Simulation summary

| crystal | symmetry | system | functional | density of states N(E) averaged over approximately E_F ± 0.4 eV [states/eV per atom] |
|---|---|---|---|---|
| orthorhombic intermetallic W2Ir5Pt | Amm2 | Rh_{Ir} defect (site 2 of 3), substitution level 1/20 | OFR2 | 0.678 |